DFT results

Task: estimate the ωB97X-D3(BJ) result for gaseous MeCHO (name: acetaldehyde).
Answer: zero point energy (ZPE) 1.522 eV, harmonic frequency of the softest vibrational mode 162 cm⁻¹ and maximum harmonic vibrational wavenumber 3178 cm⁻¹

Q: What does r2SCAN + Boltzmann transport with a constant mean free path give for ScRu3C [Pm-3m] (DFT-r2SCAN optimised crystal structure) (remark: this method missed its lab check)?
A: The weak-field ordinary Hall coefficient at 295 K is 2.08 ×10⁻¹⁰ m³/C.

Q: What does PBEsol ΔSCF on r2SCAN+rVV10 geometries give for a C atom (bonded to H and 2 C; one of 3 alike) of intact adsorbed Pt(MeCp)Me3 on clean TiN(100) surface (areal coverage of 0.86 per square nanometer) (remark: not checked against measurements; partly dissociated, with a bond stretched by over 18%)?
A: The core-level C 1s binding-energy shift (relative to C bonded to H, 2 C and Pt in gaseous Pt(MeCp)Me3, 1.43, 1.43 and 2.33 Å from its heavy neighbours, after adding the adsorbate-free surface's work function) is -2.72 eV.

Task: estimate the rev-vdW-DF2 result for the reaction AlH(CH3)2* → Al(CH3)2* + H* on Al-terminated θ-CuAl2(001) precovered with 6.8 CH3 per nm² (supercell area of 1.46 nm²) (remark: the barrier may be too high, as the path starts above the reactants' lowest state; the surface itself rearranges; the layer rearranges into a higher form than its reference, and a lower one may exist).
Answer: r(Al···H) of the scissile bond in the transition structure 2.45 Å, imaginary frequency of the transition state (magnitude, rigid slab) 444 cm⁻¹, net adsorbate charge at the transition state from Bader analysis -0.27 e and zero-point energy contribution to the forward activation barrier -0.04 eV

Q: What does PBE0-D3(BJ)//ωB97X-D3(BJ) give for the precursor complex for gas-phase conversion of MoCl5 and Si(NH2)(OSiH3)3 into Mo(NH2)Cl4 and SiCl(OSiH3)3 (doublet; second reactant: a molecular model of an amino group on oxide; surface modeled: silicon oxynitride) (remark: not checked against measurements)?
A: The 298 K enthalpy referenced to the isolated reactants is -103.1 kJ/mol.

Task: estimate the collision theory for hard spheres 5 Å across result for IrCl(CO)2 + SiH2Cl2 → IrH(SiHCl2)Cl(CO)2 (gas phase, oxidative addition) (remark: not checked against measurements; no saddle was found, and the real rate may be far lower; may be far slower at low pressure; a second search found a slower path, over a saddle).
Answer: upper-bound log₁₀[k∞(100 °C)/(cm³ molec⁻¹ s⁻¹)] -9.6, upper-bound log₁₀[k∞(200 °C)/(cm³ molec⁻¹ s⁻¹)] -9.5, upper-bound log₁₀[k∞(300 °C)/(cm³ molec⁻¹ s⁻¹)] -9.5 and upper-bound log₁₀[k∞(400 °C)/(cm³ molec⁻¹ s⁻¹)] -9.5

Task: estimate the DFT-r2SCAN result for amorphous TiSi (without spin) (remark: a learned potential made the glass).
Answer: average Bader charge on Si atoms -1.16 e and average Bader charge on Ti atoms 1.16 e

Task: estimate the scalar-relativistic Hartree-Fock result for the isolated neutral Sc–Xe diatomic system (lowest-energy electronic solution found, vs. two non-interacting atoms) (remark: not checked against measurements).
Answer: interaction energy at a separation of 2 Å 8.173 eV, interaction energy at a separation of 2.2 Å 4.596 eV, interaction energy at a separation of 2.4 Å 2.688 eV, interaction energy at a separation of 2.6 Å 1.656 eV, interaction energy at a separation of 2.8 Å 1.090 eV and interaction energy at a separation of 3 Å 0.759 eV

Task: estimate the HSE06 on r2SCAN+rVV10 geometries result for the 180° polarization domain wall on (31-40) in wurtzite-structure GaN (IDB* wall with one kink per 3.5 unit cells, moving by kink propagation, +5% biaxial strain in the basal plane) (remark: not checked against measurements).
Answer: domain wall energy 255.1 mJ/m² and areal energy barrier for rigid domain-wall motion by one step 110.1 mJ/m²

Task: estimate the DFT-HSE06 result for Al_Zn + H near the interface of amorphous Al2O3 on amorphous InGaZn4O7 (2.3 Å into the a-InGaZn4O7 from interface 1) (remark: one site in one model; shallow levels aren't counted).
Answer: q for E_VBM ≤ EF ≤ E_CBM in a-InGaZn4O7 2 e

Task: estimate the r2SCAN + Boltzmann transport with a constant mean free path result for L10 PtZn [P4/mmm] (DFT-r2SCAN optimised crystal structure) (remark: not checked against measurements).
Answer: transverse orbital magnetoresistance Δρ/ρ at Bλ = 100 T nm (averaged over three axes) 0.37 %, transverse orbital magnetoresistance Δρ/ρ at Bλ = 1000 T nm (averaged over three axes) 17 %, relative resistivity change from orbital motion in a longitudinal magnetic field, averaged over three axes at Bℓ = 100 T nm 0.078 % and relative resistivity change from orbital motion in a longitudinal magnetic field, averaged over three axes at Bℓ = 1000 T nm 1.7 %

Task: estimate the HSE06 on r2SCAN geometries result for an O atom (bonded to 3 In; to 4 In without the defect; 3.29 Å from the defect) at an O vacancy holding one H (charge +1; as H on metal; the missing O was bonded to 3 In and 1 Ga; nearest metals Ga at 1.7 Å, In at 2.3 Å, In at 2.6 Å, In at 2.7 Å and In at 3.3 Å) in amorphous phase of In-Ga-Zn-O with 3:1:1 cation stoichiometry (remark: such values missed their lab check; a learned potential made the glass; the sign means little, as η is near 1).
Answer: ¹⁷O quadrupole coupling C_Q (eQV_zz/h) -4.82 MHz

Q: What does rev-vdW-DF2 give for the decomposition of chemisorbed or physisorbed CH3CH(CH3)NCHCH3 to surface-bound CH3CH(CH3)NCCH3 and H on Al/Ni-terminated NiAl(110) (remark: not checked against measurements)?
A: The reaction energy at infinite separation of the adsorbed species is -0.15 eV.

Task: estimate the r2SCAN+rVV10//rev-vdW-DF2 result for (111)-oriented Al3Sc with Al(CH3CH(CH2)CH3)2Cl adsorbed on its Al/Sc-terminated surface (remark: the same calculation in rev-vdW-DF2 missed its lab check on binding energies).
Answer: harmonic ΔG_ads at 200 °C, 10 Pa -0.49 eV, harmonic ΔG_ads at 300 °C, 10 Pa -0.19 eV and harmonic ΔG_ads at 400 °C, 10 Pa 0.11 eV

Task: estimate the r2SCAN + spin-orbit coupling + Boltzmann transport with a constant relaxation time result for La2Ni2In [P4/mbm] (DFT-r2SCAN optimised crystal structure) (remark: the same calculation in r2SCAN missed its lab check on Hall coefficients for a constant mean free path; the mean Hall coefficient's sign depends on the scattering that is assumed).
Answer: ordinary low-field Hall coefficient RH for B ∥ a at 295 K (negative for electrons) -0.064 ×10⁻¹⁰ m³/C, initial slope dρ_H/dB of the ordinary Hall resistivity at 295 K for B ∥ c (negative if electron-like) -0.988 ×10⁻¹⁰ m³/C and direction-averaged ordinary low-field Hall coefficient RH at 295 K (negative for electrons) -0.372 ×10⁻¹⁰ m³/C

Q: What does B2GP-PLYP-D3(BJ)//ωB97X-D3(BJ) give for the gas-phase dissociation Ga(AsH3) → Ga + AsH3 (remark: not checked against measurements)?
A: The bond dissociation energy D_0 is 0.21 eV.

Q: What does DFT-HSE06 give for wurtzite Zn0.67Mg0.33O with Ti on 2.08% of the cation sites and compensating vacancies on 2.08% of the cation sites (stress-free, one quasi-random Zn30Mg16TiO48 cell) (remark: the same calculation in r2SCAN+rVV10 missed its lab check)?
A: The electronic dielectric constant in the basal plane is 3.31 and the εzz^∞ (z ∥ c) is 3.37.

Task: estimate the r2SCAN+rVV10 result for N adatom on a bare MgO(100) slab (surface concentration 0.71E14 cm-2) (remark: not checked against measurements).
Answer: adsorption energy (negative if bound) -0.93 eV and adsorption energy E_ads, with ½ E(N2) as the adsorbate reference 3.86 eV

Task: estimate the transition-state theory on HSE06-D3(BJ)//r2SCAN+rVV10 result for the reaction Ru(tmm)(CO)3 → Ru(tmm)(CO)2* + CO (Ru(tmm)(CO)3 = tricarbonyl(trimethylenemethane)ruthenium) at a full inhibitor layer of butyl(dimethylamino)dimethylsilane (bound by SiMe2(nBu)(NMe2) + H* → SiC6H15* + C2H7N; 2.1 per nm²), less one molecule per cell, on amorphous SiO2 film surface with an areal OH density of 4.1/nm² (lateral cell area 1.45 nm², under 10 Pa of gas) (remark: not checked against measurements; one patch of a glass that a learned potential made; the slab has a lower form; with estimated vibrations).
Answer: log10 of the site-normalized net reaction rate in s⁻¹ at 150 °C, with competing channels neglected -16.0, log10 of the site-normalized net reaction rate in s⁻¹ at 250 °C, with competing channels neglected -13.2 and log10 of the site-normalized net reaction rate in s⁻¹ at 350 °C, with competing channels neglected -11.4

Task: estimate the DFT-HSE06 result for hafnium-site copper (CuHf) in ordered Hf0.5Zr0.5O2 [Pc] (polar orthorhombic phase, Hf and Zr in alternate (001) planes, charge -1, spin 1, about C1 symmetry, nucleus: Cu with 5 O at 1.93 to 2.09 Å, part of the defect and with the most spin).
Answer: spin density integrated over the atom's Voronoi cell 1.024 electrons, s-orbital spin population in the atom's PAW sphere -0.008 electrons, local p-channel spin population (PAW-sphere projection) -0.002 electrons and atomic d spin population ρd (PAW sphere) 1.035 electrons

Task: estimate the HSE06 on r2SCAN geometries result for an O atom (bonded to 4 In; 3.12 Å from the defect) at interstitial H (charge -1; as H on metal; nearest metals In at 1.8 Å, In at 2.0 Å, In at 2.5 Å, In at 3.3 Å and In at 3.7 Å) in amorphous In2O3 (a-In2O3) (remark: such values missed their lab check; a learned potential made the glass; usually not the lowest form at this charge).
Answer: ¹⁷O quadrupole coupling C_Q (eQV_zz/h) 2.53 MHz

Task: estimate the RPBE//rev-vdW-DF2 result for the reaction Mo(CH3NCH2)* → Mo* + CH3NCH2* on Mo(111) (remark: this method puts whole depositions too far uphill).
Answer: reaction energy at infinite separation of the adsorbed species 0.01 eV

Task: estimate the DFT-r2SCAN result for an O atom (bonded to 1 In, 1 Ga and 1 Zn; 3.72 Å from the defect) at interstitial H (charge +1; as a hydroxyl; nearest metals Zn at 2.5 Å, In at 2.7 Å, Ga at 3.2 Å, Ga at 3.4 Å and Zn at 3.5 Å) in low-density non-crystalline InGaZnO4 (mass density 5.24 g/cm³) (remark: such values missed their lab check; a learned potential made the glass).
Answer: ¹⁷O quadrupole coupling C_Q (eQV_zz/h) 2.96 MHz and quadrupole asymmetry parameter η 0.49

Task: estimate the HSE06//r2SCAN+rVV10 result for the reaction O(surface) + 2 HF(g) → 2 F(surface) + H2O(g) on amorphous Al2O3 with F (rearranged, 3.6 O replaced per nm², 2 F added per O removed) (1.11 nm² supercell) (remark: not checked against measurements; a rebuilt layer, which a real surface needn't reach; one patch of a glass that a learned potential made).
Answer: mean reaction energy between zero coverage and this coverage -1.40 eV and mean reaction energy between 2.7 nm⁻² and this coverage -1.17 eV